First-principles data

Within PET-OMat-S (machine-learned potential), MgNa2H4 [I4/mmm] is found to have an elastic tensor component C44 of 23.62 GPa, a Hill-averaged Poisson ratio of 0.215, an isotropic aggregate VP of 6.511 km/s, an isotropic aggregate VS of 3.925 km/s and a Debye temperature ΘD from the average sound velocity of 556.3 K.

RhCs2F6 [P-3m1] was studied in r2SCAN meta-GGA, where its elastic tensor component C44 equals 11.49 GPa, its maximum local spin moment equals 0.654 Bohr magnetons, its Hill-averaged Poisson ratio equals 0.310, its isotropic aggregate VP equals 2.870 km/s, its isotropic aggregate VS equals 1.507 km/s and its Debye temperature ΘD from the average sound velocity equals 189.6 K.

Within MACE-MPA-0 (machine-learned potential), W2NbTa3C3 [P3m1] is found to have an elastic tensor component C44 of 89.66 GPa, a Hill-averaged Poisson ratio of 0.323, an isotropic aggregate VP of 5.572 km/s, an isotropic aggregate VS of 2.849 km/s and a Debye temperature ΘD from the average sound velocity of 400.1 K.

Within SevenNet-0 (machine-learned potential), Mn6Te5S [R32] (remark: not the ground state) is found to have an elastic tensor component C44 of 19.69 GPa, a Hill-averaged Poisson ratio of 0.290, an isotropic aggregate VP of 3.302 km/s, an isotropic aggregate VS of 1.797 km/s and a Debye temperature ΘD from the average sound velocity of 213.2 K.

Within PET-OMat-S (machine-learned potential), Al4NiCaGe2 [R-3m] is found to have an elastic tensor component C44 of 40.03 GPa, a Hill-averaged Poisson ratio of 0.267, an isotropic aggregate VP of 5.541 km/s, an isotropic aggregate VS of 3.126 km/s and a Debye temperature ΘD from the average sound velocity of 386.1 K.

Within SevenNet-0 (machine-learned potential), Al7In2 [P-31m] is found to have an elastic tensor component C44 of 4.11 GPa, a Hill-averaged Poisson ratio of 0.475, an isotropic aggregate VP of 3.743 km/s, an isotropic aggregate VS of 0.816 km/s and a Debye temperature ΘD from the average sound velocity of 104.0 K.

Within PET-OMat-S (machine-learned potential), CdGe3C2 [P3m1] is found to have an elastic tensor component C44 of 41.42 GPa, a Hill-averaged Poisson ratio of 0.284, an isotropic aggregate VP of 4.681 km/s, an isotropic aggregate VS of 2.572 km/s and a Debye temperature ΘD from the average sound velocity of 329.6 K.

Within PET-MAD-S 1.6 (machine-learned potential), Hg2Pd5Mg [I4/mmm] is found to have an elastic tensor component C44 of 70.03 GPa, a Hill-averaged Poisson ratio of 0.398, an isotropic aggregate VP of 3.597 km/s, an isotropic aggregate VS of 1.478 km/s and a Debye temperature ΘD from the average sound velocity of 195.8 K.

Cd2TaTi3C2 [P3m1] was studied in PET-MAD-S 1.6 (machine-learned potential), where its elastic tensor component C44 equals 61.53 GPa, its Hill-averaged Poisson ratio equals 0.259, its isotropic aggregate VP equals 5.399 km/s, its isotropic aggregate VS equals 3.078 km/s and its Debye temperature ΘD from the average sound velocity equals 413.5 K.

Within MACE-MPA-0 (machine-learned potential), Al4In3LiCa2 [P-4m2] is found to have an elastic tensor component C44 of 8.30 GPa, a Hill-averaged Poisson ratio of 0.353, an isotropic aggregate VP of 3.994 km/s, an isotropic aggregate VS of 1.902 km/s and a Debye temperature ΘD from the average sound velocity of 222.0 K.

Bi2ScLiO6 [R3] was studied in SevenNet-0 (machine-learned potential), where its elastic tensor component C44 equals 39.66 GPa, its Hill-averaged Poisson ratio equals 0.261, its isotropic aggregate VP equals 3.900 km/s, its isotropic aggregate VS equals 2.217 km/s and its Debye temperature ΘD from the average sound velocity equals 304.8 K.

Ni2CuPt12 [I4/m] was studied in SevenNet-0 (machine-learned potential), where its elastic tensor component C44 equals 70.95 GPa, its Hill-averaged Poisson ratio equals 0.404, its isotropic aggregate VP equals 3.824 km/s, its isotropic aggregate VS equals 1.537 km/s and its Debye temperature ΘD from the average sound velocity equals 210.6 K.

Ag6SbPS6 [R3] was studied in PET-OMAD-S (machine-learned potential), where its elastic tensor component C44 equals 8.10 GPa, its Hill-averaged Poisson ratio equals 0.416, its isotropic aggregate VP equals 2.591 km/s, its isotropic aggregate VS equals 0.982 km/s and its Debye temperature ΘD from the average sound velocity equals 120.8 K.

IrRu4Ag3 [P3m1] was studied in PET-OMat-S (machine-learned potential), where its elastic tensor component C44 equals 36.42 GPa, its Hill-averaged Poisson ratio equals 0.322, its isotropic aggregate VP equals 4.671 km/s, its isotropic aggregate VS equals 2.396 km/s and its Debye temperature ΘD from the average sound velocity equals 322.6 K.

Within r2SCAN meta-GGA, BiNa2Cs [Fm-3m] (in the CsNa2Sb lattice) is found to have an elastic tensor component C44 of 9.15 GPa, a Hill-averaged Poisson ratio of 0.266, an isotropic aggregate VP of 2.740 km/s, an isotropic aggregate VS of 1.547 km/s and a Debye temperature ΘD from the average sound velocity of 159.9 K.

Within PET-OMAD-S (machine-learned potential), Sn4CuAu2 [R-3m] (in the Au2AgSn4 lattice) is found to have an elastic tensor component C44 of 15.80 GPa, a Hill-averaged Poisson ratio of 0.366, an isotropic aggregate VP of 2.902 km/s, an isotropic aggregate VS of 1.332 km/s and a Debye temperature ΘD from the average sound velocity of 156.2 K.

Ta2Cr2AlC3 [P63/mmc] was studied in MACE-MPA-0 (machine-learned potential), where its elastic tensor component C44 equals 150.7 GPa, its Hill-averaged Poisson ratio equals 0.225, its isotropic aggregate VP equals 6.447 km/s, its isotropic aggregate VS equals 3.842 km/s and its Debye temperature ΘD from the average sound velocity equals 565.0 K.

Within MACE-MPA-0 (machine-learned potential), LaPtBiO [P4/nmm] (remark: doubtful: it relaxed to a cell whose proportions differ from the given one's by over 8%) is found to have an elastic tensor component C44 of 15.62 GPa, a Hill-averaged Poisson ratio of 0.363, an isotropic aggregate VP of 2.428 km/s, an isotropic aggregate VS of 1.127 km/s and a Debye temperature ΘD from the average sound velocity of 135.2 K.

SrB2S4 [R-3] was studied in PET-MAD-S 1.6 (machine-learned potential), where its elastic tensor component C44 equals 4.22 GPa and its Hill-averaged Poisson ratio equals 0.339.

V2CuSi2 [P4/mbm] was studied in SevenNet-0 (machine-learned potential), where its elastic tensor component C44 equals 106.5 GPa, its Hill-averaged Poisson ratio equals 0.326, its isotropic aggregate VP equals 6.587 km/s, its isotropic aggregate VS equals 3.350 km/s and its Debye temperature ΘD from the average sound velocity equals 481.4 K.

Within PET-OMAD-S (machine-learned potential), Ga8N4As3Sb [P3m1] is found to have an elastic tensor component C44 of 30.09 GPa, a Hill-averaged Poisson ratio of 0.344, an isotropic aggregate VP of 4.636 km/s, an isotropic aggregate VS of 2.261 km/s and a Debye temperature ΘD from the average sound velocity of 293.3 K.

Within Stillinger-Weber (force field), HgCdSe2 [P-4m2] is found to have an elastic tensor component C44 of 28.28 GPa, a Hill-averaged Poisson ratio of 0.298, an isotropic aggregate VP of 3.488 km/s, an isotropic aggregate VS of 1.869 km/s and a Debye temperature ΘD from the average sound velocity of 204.9 K.

Within PET-MAD-S 1.6 (machine-learned potential), Hg2Zn2SSe3 [R3m] is found to have an elastic tensor component C44 of 17.59 GPa, a Hill-averaged Poisson ratio of 0.340, an isotropic aggregate VP of 3.507 km/s, an isotropic aggregate VS of 1.728 km/s and a Debye temperature ΘD from the average sound velocity of 197.1 K.

Nb4CrCuB4 [P4/m] was studied in PET-OMat-S (machine-learned potential), where its elastic tensor component C44 equals 202.2 GPa, its Hill-averaged Poisson ratio equals 0.232, its isotropic aggregate VP equals 7.744 km/s, its isotropic aggregate VS equals 4.575 km/s and its Debye temperature ΘD from the average sound velocity equals 666.2 K.

AlNiBa2 [R3m] (in the Ba2IrAl lattice) was studied in r2SCAN meta-GGA, where its elastic tensor component C44 equals 1.65 GPa.

Within SevenNet-l3i5 (machine-learned potential), In7As4Sb3 [R3] is found to have an elastic tensor component C44 of 15.14 GPa, a Hill-averaged Poisson ratio of 0.324, an empirical Vickers hardness estimate of 2.515 GPa, an isotropic aggregate VP of 3.454 km/s, an isotropic aggregate VS of 1.762 km/s and a Debye temperature ΘD from the average sound velocity of 184.2 K.

Within vdW-DF2, Al2Ga4PSb5 [P3m1] is found to have an elastic tensor component C44 of 20.99 GPa, a Hill-averaged Poisson ratio of 0.231, an empirical Vickers hardness estimate of 3.822 GPa, an isotropic aggregate VP of 4.068 km/s, an isotropic aggregate VS of 2.406 km/s and a Debye temperature ΘD from the average sound velocity of 253.2 K.

Sn2Pb3MgS6 [P3m1] was studied in PET-OMat-S (machine-learned potential), where its elastic tensor component C44 equals 40.73 GPa, its Hill-averaged Poisson ratio equals 0.294, its isotropic aggregate VP equals 3.845 km/s, its isotropic aggregate VS equals 2.077 km/s and its Debye temperature ΘD from the average sound velocity equals 236.8 K.

BiAuCa [P4/nmm] was studied in PET-OMat-S (machine-learned potential), where its elastic tensor component C44 equals 8.03 GPa, its Hill-averaged Poisson ratio equals 0.384, its isotropic aggregate VP equals 2.433 km/s, its isotropic aggregate VS equals 1.058 km/s and its Debye temperature ΘD from the average sound velocity equals 117.0 K.

ZnCuAs [P63mc] was studied in PET-OMat-S (machine-learned potential), where its elastic tensor component C44 equals 13.46 GPa, its Hill-averaged Poisson ratio equals 0.339, its isotropic aggregate VP equals 4.108 km/s, its isotropic aggregate VS equals 2.027 km/s and its Debye temperature ΘD from the average sound velocity equals 256.2 K.

Mn5Ge3 [I4/mcm] was studied in SevenNet-l3i5 (machine-learned potential), where its elastic tensor component C44 equals 29.88 GPa, its Hill-averaged Poisson ratio equals 0.227, its isotropic aggregate VP equals 3.770 km/s, its isotropic aggregate VS equals 2.242 km/s and its Debye temperature ΘD from the average sound velocity equals 312.5 K.

AgMnSc2C [P4/mmm] was studied in r2SCAN meta-GGA (remark: not the ground state; doubtful), where its elastic tensor component C44 equals 61.67 GPa, its μ_orb of the most magnetic element equals 0.011 Bohr magnetons, its Hill-averaged Poisson ratio equals 0.230, its isotropic aggregate VP equals 6.166 km/s, its isotropic aggregate VS equals 3.653 km/s and its Debye temperature ΘD from the average sound velocity equals 473.8 K.